Formula  Space group  Case  Functional  Remark  Result
diamond cubic Si  Fd-3m  interstitial C next to interstitial O, charge +1, Cs symmetry, local vibrational mode: the 3rd highest of 4  DFT (r2SCAN)  -  harmonic isotope shift ν(¹³C) − ν(¹²C) for substitution of the defect C atom -0.8 1/cm; ν_harm(¹⁸O) − ν_harm(¹⁶O) for isotopic substitution of the defect O -34.1 1/cm
GaN  -  Si atom occupying a Ga lattice site neighboring H in an interstitial position, charge 0, Cs symmetry, local vibrational mode: the 2nd highest of 11  DFT (r2SCAN)  -  harmonic frequency shift on replacing the defect's hydrogen with deuterium -401.9 1/cm; harmonic isotopic frequency ratio ω_H/ωD (D substituted for the H atom of the defect) 1.377
monoclinic HfO2  P21/c  Sr on Hf's site next to interstitial H, charge -1, C1 symmetry, local vibrational mode: the 2nd highest of 2, a bend or wag of H across its bond to O  DFT (r2SCAN)  -  harmonic isotopic shift on replacing ¹⁶O with ¹⁸O at a site 0.97 Å from the defect's H -3.2 1/cm
4H-SiC  -  As atom occupying a Si lattice site neighboring H in an interstitial position, 4H polytype, charge 0, Cs symmetry, local vibrational mode: the highest of 3  DFT (r2SCAN)  -  harmonic frequency shift on replacing the defect's hydrogen with deuterium -400.4 1/cm; harmonic isotopic frequency ratio ω_H/ωD (D substituted for the H atom of the defect) 1.366
alpha-quartz SiO2  P3221  C on O's site next to interstitial K, charge 0, C1 symmetry, local vibrational mode: the highest of 2, in a phonon gap  DFT (r2SCAN)  its lab check passed, but had no case like this  harmonic isotope shift ν(¹³C) − ν(¹²C) for substitution of the defect C atom -29.0 1/cm
β-Si3N4  P63/m  C on Si's site next to O on N's site, charge +1, Cs symmetry, local vibrational mode: the 2nd highest of 3  DFT (r2SCAN)  -  harmonic isotope shift ν(¹³C) − ν(¹²C) for substitution of the defect C atom -27.5 1/cm